Q: What does r2SCAN on r2SCAN+rVV10 geometries give for a C atom (bonded to 3 H and O) of intact adsorbed Hf(MeCp)2Me(OMe) on hydroxylated monoclinic ZrO2(-111), with 4.5 bridging OH per nm² (coverage 0.75 per nm²)?
A: The ground-state Bader charge of C is 0.49 e, the atoms-in-molecules (AIM) charge on C with the core vacancy present and its charge counted is -0.58 e and the Bader electrons gained by the adsorbate upon core-hole creation (overestimates the charge transfer) is 0.13.

Task: estimate the r2SCAN result for Cu interstitial at the Zn-core 30° Shockley partial dislocation in ZnSe (F-43m, #216) (Burgers vector 1/6⟨112⟩, line along ⟨110⟩, glide plane (111), core structure: glide set, unreconstructed, one defect per 16.0 Å of line) (remark: this method missed its lab check in Si; includes the potential of a charged line, which depends on the cell).
Answer: Eb to the dislocation (Eb > 0 attractive), EF − E_VBM = 0.57 eV -0.05 eV and Eb to the dislocation (Eb > 0 attractive), EF − E_VBM = 1.56 eV 0.89 eV

Task: estimate the RPBE//r2SCAN+rVV10 result for the reaction Ba* + 2 F* + C2H6(g) → Ba vacancy + BaF(C2H5)(g) + HF(g) at a top Ba atom (originally bonded to 7 F) on BaF2(111) surface (1.48 nm² surface cell) (remark: r2SCAN+rVV10 missed its lab check on which materials etch).
Answer: ΔE_rxn per atom removed (overall reaction) 7.20 eV

Q: What does HSE06 give for interstitial H near the interface of SiO2 on Si(001) (model 2) (0.1 Å into the Si from interface 1, bonded to 2 Si at charge +1, bonded to 1 Si at charge -1) (remark: one site in one model; its rebonding leaves an atom further out short of a bond)?
A: The integrated spin density in charge state 0 is 1 μB, the shortest bond length of the H atom, to Si, charge state 0 is 1.506 Å, the IAO charge of the H atom, charge state 0 is -0.14 e and the largest Hirshfeld atomic magnetic moment, on Si, in charge state 0 is 0.52 μB.